DFT results

When the gas-phase ligand-exchange reaction In(CH₃)₃ + SnCl₄ → In(CH₃)₂Cl + Sn(CH₃)Cl₃ is calculated with PBE0-D3(BJ)//ωB97X-D3(BJ) (remark: not checked against measurements), the activation enthalpy at 298 K (from separated reactants, singlet path) is 6.5 kJ/mol.

We ran ωB97M-V//ωB97X-D3(BJ) on the gas-phase ligand-exchange reaction MoCl₄ + GeH₄ → MoHCl₃ + GeH₃Cl (remark: not checked against measurements) and found that its activation enthalpy at 298 K (from separated reactants, triplet path) is 103.8 kJ/mol.